Simulation summary

compound; space group; case; theory; remark; result
180° polarization domain wall on (10-10) in wurtzite-structure Ga0.954B0.046N; -; the zigzag inversion boundary IDB*, one random arrangement of 216 sites; HSE06 on r2SCAN+rVV10 geometries; not checked against measurements; "DW energy 301 mJ/m²; mean domain-wall motion barrier (rigid planar wall, one step) 559 mJ/m²"
V_O near the m-ZrO2(001)/a-SiO2 interface; -; 0.6 Å into the amorphous SiO2 from interface 1, at a site bonded to 1 Si + 1 Zr; HSE06; "one site in one model; shallow levels aren't counted"; "stable charge q for E_F at the VBM of monoclinic ZrO2 2 e; lowest-formation-energy charge state for E_F at the conduction band edge of m-ZrO2 -1 e"
C(0001) (graphite); -; one impact of a neutral 5 eV Ar atom, incident at 60° from the normal, on a line that passes 1.80 Å from C at the top and 0.95 Å from C at the top, slab at 0 K, depths below the host's highest atom, negative above it; r2SCAN molecular dynamics; "the total energy wasn't well conserved; one trajectory, not a mean"; "total kinetic energy of the slab atoms after 1.3 fs 0.00 eV; total kinetic energy of the slab atoms after 15.6 fs 0.01 eV; total kinetic energy of the slab atoms after 28.6 fs 0.03 eV; total kinetic energy of the slab atoms after 41.6 fs 0.09 eV; total kinetic energy of the slab atoms after 54.6 fs 0.25 eV; total kinetic energy of the slab atoms after 57.2 fs 0.28 eV"
non-crystalline InGaZnO4 formed by cooling at 3 kelvin per picosecond; -; "O atom (bonded to 2 In and 2 Zn; 3.17 Å from the defect) at interstitial H (charge +1; as a hydroxyl; nearest metals Zn at 2.4 Å, Zn at 2.4 Å, In at 2.6 Å, Zn at 2.7 Å and In at 2.9 Å)"; LAK on r2SCAN geometries; "such values missed their lab check; a learned potential made the glass"; nuclear quadrupole coupling constant C_Q of ¹⁷O 2.71 MHz
α-quartz SiO2(0001) with 9.7 geminal silanols per nm²; -; etch step (*O)2Si(OH)2 + HF(g) + HF(g) → (*O)2SiF(OH) + HF(g) + H2O(g) (HF replacing OH, with a second HF as the proton's relay), 1.44 nm² cell; transition-state theory on RPBE//r2SCAN+rVV10; "r2SCAN+rVV10 missed its lab check on barriers; the products lie above the transition state"; "log10 of the first-order rate constant in s⁻¹ for reaction of the adsorbed reactant at 25 °C -2.0; log10 of the first-order rate constant in s⁻¹ for reaction of the adsorbed reactant at 250 °C 3.8; log10 of the first-order rate constant in s⁻¹ for reaction of the adsorbed reactant at 600 °C 6.8"
rhombohedral GaCu2Sr; R-3m; -; PBEsol + Boltzmann transport; the same calculation in r2SCAN missed its lab check; "electrical resistivity due to phonon scattering at 373 K, current along a 12.2 micro-ohm cm; phonon-limited electrical resistivity along c at 373 K 80.6 micro-ohm cm; ρ_ph,avg at 373 K (average over directions) 17.1 micro-ohm cm"
monoclinic ZrO2(010) sandwiched between TiN(001) electrodes with an excess of 5.5 O atoms/nm²; -; "added O atom (bonded to 1 Ti at 1.76 Å and 1 Zr at 2.00 Å with an angle of 135°; 1.8 Å into the monoclinic ZrO2(010) from the electrode's outer plane) at interstitial O (1.8 Å into the monoclinic ZrO2(010) from the electrode's outer plane) in a stack"; LAK ΔSCF on r2SCAN geometries; "atoms' shifts narrowly missed their lab check; one small model of the interface; includes a wider rearrangement of the stack; the oxide's binding energies are probably too high"; XPS binding energy of O 1s with respect to the Fermi level, calibrated to a single experimental line 529.34 eV
Ni-terminated (100) surface of δ-phase Ni2Si with adsorbed Cl atoms (lattice axes b < a < c); -; 1.05 nm² cell; optB88-vdW//rev-vdW-DF2; "not checked against measurements; the surface itself rearranges; at best metastable in rev-vdW-DF2"; "mean formation energy per adsorbate at 11.5 per nm², against Cl2(g) -1.35 eV; mean formation energy per adsorbate at 12.4 per nm², against Cl2(g) -1.15 eV"
a-In–Ga–Zn–O with cation ratio In:Ga:Zn = 2:1:2; -; "In atom (bonded to 4 O and 1 H; to 5 O without the defect; 1.95 Å from the defect) at an O vacancy holding one H (charge +1; as H on metal; the missing O was bonded to 3 In and 1 Zn; nearest metals Zn at 1.8 Å, In at 2.2 Å, In at 2.4 Å, In at 2.6 Å and In at 3.2 Å)"; r2SCAN; "not checked against measurements; a learned potential made the glass; without the cell's charged background, about 0.2 eV higher per unit of positive charge; with the core hole its sign may differ"; "In 1s binding energy shift in the initial-state approximation, relative to the In mean in the pristine film -0.05 eV; change in the atom's initial-state In 1s binding energy on introducing the defect 0.46 eV"
bare Mo(110); -; C atom (bonded to 2 H, C and Si) of intact adsorbed Si(nPr)Cl3, coverage 0.89 per nm²; r2SCAN on r2SCAN+rVV10 geometries; at best metastable, as a reacted form is lower; "C Bader charge (ground state) -0.83 e; Bader charge of C with the core hole (hole charge included) -1.44 e; ΔN_Bader of the adsorbate (core-hole state minus ground state, overestimates charge transfer) 0.46"
an isolated pair of neutral Al and Sc atoms; -; lowest electronic state found, head-on collision, by centre-of-mass energy; scalar-relativistic MP2; not checked against measurements; "classical turning point at 1 eV 2.083 Å; classical turning point at 3 eV 1.804 Å; classical turning point at 10 eV 1.485 Å; classical turning point at 30 eV 1.214 Å; classical turning point at 100 eV 0.932 Å; classical turning point at 300 eV 0.647 Å"
gas-phase dissociative ionization e⁻ + PH(tBu) → P(tBu) + H⁺ + 2 e⁻; -; -; B2GP-PLYP-D3(BJ)//ωB97X-D3(BJ); not checked against measurements; reaction threshold energy from thermochemistry at 0 K 16.73 eV
bare W(110); -; "SiH3(NSi2H6) adsorbed on a full inhibitor layer of aniline (bound by aniline → C6H6N* + ½ H2; 2.0 per nm²), less one molecule per cell,, 1.48 nm² cell, gas at 10 Pa"; transition-state theory on r2SCAN+rVV10; "not checked against measurements; with estimated vibrations"; log10(equilibrium coverage) of the molecularly adsorbed species at 250 °C, as a fraction of sites and with reactions neglected 0.0
three-coordinate N bonded to three Ge atoms in place of a dangling-bond Ge near the Al2O3/Ge(001) boundary; -; 0.3 Å into the Ge from interface 1, the upper (001) face of Ge against Al2O3; HSE06; "one site in one model; includes a wider rearrangement of the stack; not checked against measurements"; passivation reaction energy (negative if exothermic) exchanging atoms with N2 molecules and Ge (Fermi level at mid-gap of Ge) 1.84 eV
gas-phase reaction WF6 + Si(CH3)(OSiH3)3 → W(CH3)F5 + SiF(OSiH3)3; -; "second reactant: a molecular model of a methyl; surface modeled: a low-k organosilicate"; ωB97M-V//ωB97X-D3(BJ); -; "κ_Eckart (highest TS, 100 °C) 1; κ_Eckart (highest TS, 200 °C) 1; κ_Eckart (highest TS, 300 °C) 1; κ_Eckart (highest TS, 400 °C) 1"
beta-silicon nitride; -; (P_Si–C_Si) defect complex, charge -1, C1 symmetry, atom: the defect's C, with 3 N and 1 Si as neighbours; r2SCAN; -; "Einstein frequency along the stiffest axis (all other atoms fixed) 839 cm^-1; Einstein-oscillator wavenumber ν̃_E for one atom vibrating along its second-stiffest axis in an otherwise rigid lattice 726 cm^-1; Einstein-oscillator wavenumber ν̃_E for one atom vibrating along its axis of smallest force constant in an otherwise rigid lattice 683 cm^-1"
zinc-blende GaAs; F-43m; interstitial C, charge +1, spin 1/2, about C2v symmetry, nucleus: As with 4 Ga at 2.43 to 2.46 Å, 5.55 Å from the atom with the most spin, mean of 4 alike; PBEsol on HSE06 geometries; "the isotropic part lacks core polarization; in a test radical the isotropic part was over 25% off the all-electron value"; "A_iso(⁷⁵As) 22.8 MHz; ⁷⁵As dipolar hyperfine coupling A_dip (A∥ = A_iso + 2A_dip) 4.83 MHz"
monoclinic HfO2; P21/c; C on O's site next to S on O's site, charge +2, at a 3-fold site of O, C1 symmetry, atom: the defect's C, with 1 O, 1 S and 2 Hf as neighbours; PBEsol at r2SCAN's lattice; the structure may be metastable in r2SCAN; Einstein frequency along the stiffest axis (all other atoms fixed) 748 cm^-1
Ge(111), with one Cl on each top Ge atom; -; etch step (*Ge)3GeCl + NH3(g) → (*Ge)3Ge(NH2) + HCl(g) (NH3 replacing Cl), 1.25 nm² cell; r2SCAN+rVV10; other bonds change too; change in outward dipole moment per cell after the reaction step and removal of any gaseous product, relative to the surface before the step 0.15 e Å
pristine (100) surface of TiC; -; MoF6 adsorbed, 1.21 nm² cell; transition-state theory on optB88-vdW//r2SCAN+rVV10; not checked against measurements; "molecular desorption activation energy from the local Arrhenius slope at 250 °C 2.54 eV; log10 of the rate constant for non-dissociative desorption in s⁻¹ at 150 °C -12.0; log10 of the rate constant for non-dissociative desorption in s⁻¹ at 250 °C -6.2; log10 of the rate constant for non-dissociative desorption in s⁻¹ at 350 °C -2.2; log10 of the rate constant for non-dissociative desorption in s⁻¹ at 450 °C 0.6"
second intermediate in the aqueous cleavage of the Si-O bond of Si(OH)3-OAl(OH)3⁻ (a cluster model of a silicate of Al) by HF2⁻; -; "3 further explicit waters, etchant at 1 mol/L, associative path; at this point: adduct"; ωB97M-V/SMD//B3LYP-D4; continuum solvation is poor at so high a charge; "Wiberg index of the scissile Si–O bond to the leaving group 0.42; IAO charge on the central Si atom 1.91 e; intrinsic atomic orbital (IAO) charge of the departing oxygen -0.90 e; new-bond Si–F Wiberg index 0.49"
O adatom on Rh(111) precovered with 6.0 Cl atoms per nm²; -; 1.01 nm² cell; optB88-vdW//rev-vdW-DF2; the same calculation in rev-vdW-DF2 missed its lab check on clean surfaces; "ΔE_form (ref. H2O(g) and H2(g)) 0.69 eV; adsorption energy penalty vs. the clean surface (positive = weaker binding) 0.53 eV"
N_O substitutional defect in the TiN(001)/m-HfO2(010)/TiN(001) heterostructure with 7.5 O/nm² in excess; -; 10.0 Å from the electrode's outer plane at interface 1, in the monoclinic HfO2, at a site bonded to 3 Hf, 9.4×10¹³ per cm²; HSE06; one site in one model; "charge state at the electrode Fermi level -1 e; number of electrons transferred from the defect to the electrode (Bader) -0.38; minimum bond length at the N atom (N–Hf bond) 1.98 Å; atoms-in-molecules (AIM) net charge on the nitrogen atom -1.70 e"
tetragonal ordered Ge0.25Si0.75; P-4m2; Zr_Si, an ordered alloy, on the 2g site with 2 Si + 2 Ge neighbours at a mean 2.38 Å, with the pure elements as reservoirs; r2SCAN with HSE06 band edges; not checked against measurements; "defect formation energy E^f for a mid-gap Fermi level 1.89 eV; preferred defect charge q with the electron chemical potential at mid-gap 0.00 e"
rutile TiO2 with 2 Ti replaced by Al and 1 oxygen vacancy in a supercell of 16 formula units; -; lowest arrangement found, (101) film at +2% biaxial strain, space group P1, the ideal rutile cell's axes, single domain at 0 K and fixed strain; LDA; "the same calculation in r2SCAN+rVV10 missed its lab check; the rutile cell can't hold a distortion that may lower it; for one orientation of the dopants; the cell is polar, so this may be a frozen ferroelectric's response; undoped rutile TiO2 comes out much too soft"; "isotropic average of the static dielectric tensor 135; static k value in the film thickness direction 176; total (electronic + ionic) dielectric constant along a 92.2; ε_b(0) 99.3; static dielectric constant along c 213"
amorphous-phase Ga2O3; -; "Ga atom (bonded to 4 O; to 5 O without the defect; 3.14 Å from the defect) at an O vacancy holding two H (charge 0; as two H on metals; the missing O was bonded to 3 Ga; nearest metals Ga at 1.7 Å, Ga at 1.9 Å, Ga at 2.1 Å, Ga at 2.9 Å and Ga at 3.2 Å)"; LAK on r2SCAN geometries; "such values missed their lab check; a learned potential made the glass"; ⁷¹Ga NMR quadrupolar coupling parameter C_Q 21.6 MHz
reaction Ru(CH2CHCH2)2(cod)* → Ru(CH2CHCH2)2* + cod* on Ru(0001); -; cod: 1,5-cyclooctadiene; optB88-vdW//rev-vdW-DF2; "the same calculation in rev-vdW-DF2 missed its lab check; it probably has a faster way to split; only an estimate, as no saddle converged"; "energy barrier for the surface reaction from the adsorbed initial state 1.64 eV; transition-state energy relative to the gas-phase reactant 0.18 eV"
reaction ring-C6* → chain-C6* on Al/Co-terminated CoAl(110); -; chain-C6: a chain of bare carbon atoms, ring-C6: a ring of bare carbon atoms; optB88-vdW//rev-vdW-DF2; not checked against measurements; reaction energy relative to isolated adsorbed species, without coadsorbate interactions -1.83 eV
bare α-Al2O3 (0001) substrate; -; "C atom (in C2H3O2; bonded to 3 H and C) of reacted acetic acid (split into C2H3O2 (on Al) and H (on O)), coverage 0.73 per nm²"; r2SCAN ΔSCF on r2SCAN+rVV10 geometries; "not checked against measurements; other products may be lower"; "C 1s core-level shift (CLS) from the line of C with bonds to 3 H and to C in gas-phase AcOH -0.91 eV; initial-state C 1s binding energy shift with respect to C bound to 3 H and another C in gaseous AcOH -0.11 eV; relaxation contribution to the C 1s chemical shift, referenced to carbon bonded to 3 H and one C in the free AcOH molecule -0.80 eV"
a-In–Ga–Zn–O with cation ratio In:Ga:Zn = 1:3:2; -; "O atom (neighbours Ga at 1.84 Å (which has 4 O), Ga at 1.84 Å (3 O), Ga at 2.03 Å (5 O); 3.23 Å from the defect) at an O vacancy holding one H (charge 0; as H on metal; the missing O was bonded to 2 Ga and 1 Zn; nearest metals Ga at 1.6 Å, Ga at 1.9 Å, Zn at 2.2 Å, Ga at 3.2 Å and Ga at 3.3 Å)"; LAK on r2SCAN geometries; "not checked against measurements; a learned potential made the glass; this form is never the stable one in HSE06"; "¹⁷O isotropic hfcc -54.4 MHz; principal value of A(¹⁷O) with the smallest magnitude -45.2 MHz; intermediate-magnitude principal component of the oxygen-17 hyperfine interaction -45.4 MHz; largest-magnitude principal component of the oxygen-17 hyperfine interaction -72.6 MHz"
wurtzite AlN doped with 16.7% Sc on the cation sites; -; (0001) film at -1% biaxial strain, one quasi-random Al40Sc8N48 cell; HSE06 on r2SCAN+rVV10 geometries; this method missed its lab check; calculated VBM–CBM gap (counting any defect levels) 5.3 eV
gas-phase dissociative electron attachment e⁻ + GeMeI3 → GeMeI2 + I⁻; -; -; ωB97M-V//ωB97X-D3(BJ); not checked against measurements; reaction threshold energy from thermochemistry at 0 K -0.41 eV